{"formula": "amorphous InGaZnO4", "case": "O atom (bonded to 2 In and 1 Ga; 2.61 Å from the defect) at interstitial H (charge -1; as H on metal; nearest metals Ga at 1.6 Å, In at 2.1 Å, In at 2.7 Å, Zn at 3.3 Å and In at 3.4 Å)", "xc": "r²SCAN", "remark": "not checked against measurements; a learned potential made the glass; usually not the lowest form at this charge; without the cell's charged background, about 0.2 eV higher per unit of positive charge; with the core hole its sign may differ", "initial-state O 1s binding-energy shift (relative to its element's mean in the defect-free film) [eV]": -0.61, "initial-state O 1s binding-energy shift (relative to the same atom without the defect) [eV]": -0.08}